Computed values

At the PBEsol+SOC level, gray tin (Sn) (remark: doubtful) shows an average DOS within approximately ±0.2 eV of the Fermi level of 0.090 states/eV per atom.
According to SCAN, cubic CGaSc3 [#221] (remark: doubtful) has an average DOS within approximately ±0.2 eV of the Fermi level of 0.117 states/eV per atom.
At the PBE level, hexagonal Si2V shows an average DOS within approximately ±0.2 eV of the Fermi level of 0.582 states/eV per atom.
According to PBE+rVV10L, hexagonal close-packed Pt has an average DOS within approximately ±0.2 eV of the Fermi level of 1.951 states/eV per atom and an average band velocity magnitude at E_F of 3.638 10⁵ m/s.
According to PBEsol, SbB3N2P2 [Pm] (at 20 GPa) has an average DOS within approximately ±0.2 eV of the Fermi level of 0.191 states/eV per atom.
According to PBE, Ti4In2CN [P-3m1] has an average DOS within approximately ±0.2 eV of the Fermi level of 0.400 states/eV per atom.
At the PBEsol level, HfZrNb2N4 [P2/m] (+0.8% biaxial strain in the (001) plane) shows an average DOS within approximately ±0.2 eV of the Fermi level of 0.350 states/eV per atom, a strain energy of 1.850 meV atom⁻¹ and a mean biaxial stress (tension positive) of 3.690 GPa.
At the PBE level, hexagonal Al2Sb3Sc [#187] shows an average DOS within approximately ±0.2 eV of the Fermi level of 0.455 states/eV per atom.
According to PBEsol, SnSi3C2Ge2 [Pmm2] (+0.8% biaxial strain in the (001) plane) has an average DOS within approximately ±0.2 eV of the Fermi level of 0.293 states/eV per atom and a mean biaxial stress (tension positive) of 1.035 GPa.
At the PBEsol level, tetragonal Co3Fe4Ni [#123] (+1.12% shear strain between [100] and [001]) shows an average DOS within approximately ±0.2 eV of the Fermi level of 0.951 states/eV per atom, a DOS spin polarization near E_F of -68.99 %, a highest spin moment of any atom of 2.766 Bohr magnetons, a strain energy of 0.604 meV atom⁻¹ and a σ_shear of 1.565 GPa.
According to PBEsol, cubic O6RbW2 [#225] (+1.5% biaxial strain in the (001) plane) has an average DOS within approximately ±0.2 eV of the Fermi level of 0.151 states/eV per atom, a strain energy of 9.917 meV atom⁻¹ and a mean biaxial stress (tension positive) of 8.133 GPa.
According to r²SCAN+SOC, hexagonal MoRu6W [#187] has an average DOS within approximately ±0.2 eV of the Fermi level of 0.960 states/eV per atom.
At the LAK level, GaSb [I-4m2] (-2.25% uniaxial strain along [110], other dimensions held) shows an average DOS within approximately ±0.2 eV of the Fermi level of 0.388 states/eV per atom, an average band velocity magnitude at E_F of 12.01 10⁵ m/s and a uniaxial stress (tension positive) of -2.319 GPa.
According to PBEsol, hexagonal MoN5W4 [#187] (-2% biaxial strain in the (0001) plane) has an average DOS within approximately ±0.2 eV of the Fermi level of 0.484 states/eV per atom, a strain energy of 19.32 meV atom⁻¹ and a mean biaxial stress (tension positive) of -15.98 GPa.
At the LDA level, romarchite (OSn) (-2.25% biaxial strain in the (001) plane) shows an average DOS within approximately ±0.2 eV of the Fermi level of 0.059 states/eV per atom, a strain energy of 10.11 meV atom⁻¹ and a mean biaxial stress (tension positive) of -4.279 GPa.
At the SCAN level, VTa2NbN4 [P3m1] shows an average DOS within approximately ±0.2 eV of the Fermi level of 0.318 states/eV per atom.
At the r2SCAN level, rhombohedral BrSbZn2 [#166] shows an average DOS within approximately ±0.2 eV of the Fermi level of 0.238 states/eV per atom and an average band velocity magnitude at E_F of 8.176 10⁵ m/s.
According to LDA, hexagonal ReS4W [#187] has an average DOS within approximately ±0.2 eV of the Fermi level of 0.623 states/eV per atom and a highest spin moment of any atom of 0.000 Bohr magnetons.
According to r2SCAN, SnHgSe2 [R-3m] has an average DOS within approximately ±0.2 eV of the Fermi level of 0.389 states/eV per atom and an average band velocity magnitude at E_F of 6.717 10⁵ m/s.
At the r2SCAN level, HfTiSi2 [Pmc21] (+2.4% uniaxial strain along [100]) shows an average DOS within approximately ±0.2 eV of the Fermi level of 0.238 states/eV per atom.
At the PBEsol level, tetragonal C2TaV [#123] shows an average DOS within approximately ±0.2 eV of the Fermi level of 0.489 states/eV per atom, an average band velocity magnitude at E_F of 5.306 10⁵ m/s, a VRH shear modulus G of 226.6 GPa, an E_Hill of 552.7 GPa, a c11 of 622.7 GPa and a c12 of 244.8 GPa.
According to vdW-DF, hexagonal ReS4Zr [#187] (+1% biaxial strain in the (0001) plane, other dimensions held) has an average DOS within approximately ±0.2 eV of the Fermi level of 0.499 states/eV per atom.
In experiments on CoAl (Pm-3m), the Young's modulus is 294 GPa (B2). According to PBE, B2 CoAl [Pm-3m] has an average DOS within approximately ±0.2 eV of the Fermi level of 0.443 states/eV per atom, an average band velocity magnitude at E_F of 3.066 10⁵ m/s, a VRH shear modulus G of 109.7 GPa, an E_Hill of 273.4 GPa, a c11 of 280.0 GPa and a c12 of 129.6 GPa.
According to BLYP, CrHg6 [Fm-3m] has an average DOS within approximately ±0.2 eV of the Fermi level of 0.449 states/eV per atom, a DOS spin polarization near E_F of 13.21 % and a highest spin moment of any atom of 3.806 Bohr magnetons.